Within HISS, a V_O carrying 2 extra H atoms near the amorphous SiO2/orthorhombic Hf0.5Zr0.5O2(100) interface (3.0 Å deep in the o-phase Hf0.5Zr0.5O2, relative to interface 1) (remark: one site in one model; a nearby site is lower; a lower state of another sort isn't counted; the passivant doesn't stay bonded at the defect; its depth differs with its charge; not checked against measurements) is found to have a binding energy (positive if bound) relative to 2 free H atoms (Fermi level at the VBM of orthorhombic Hf0.5Zr0.5O2) of 11.25 eV and a binding energy (positive if bound) relative to 2 free H atoms (Fermi level at mid-gap of orthorhombic Hf0.5Zr0.5O2) of 4.81 eV.

a normal Si-Si bond with 2 extra H atoms near the interface of SiO2 on the (001) face of Si0.75Ge0.25 strained to Si (z = 1.6 Å into Si0.75Ge0.25, with z = 0 at interface 1) was studied in r2SCAN (remark: one site in one model; includes a wider rearrangement of the stack; its depth differs with its charge; not checked against measurements), where its E_bind(2 H) referenced to free atoms, positive for binding, q = 0 for both initial and final states equals 4.48 eV, its dissociation energy into 2 free H atoms, Fermi level at the VBM of Si0.75Ge0.25 equals 4.48 eV, its binding energy relative to 2 free H atoms (positive if bound), Fermi level at mid-gap of Si0.75Ge0.25 equals 4.48 eV and its binding energy relative to 2 free H atoms (positive if bound), Fermi level at the CBM of Si0.75Ge0.25 equals 4.48 eV.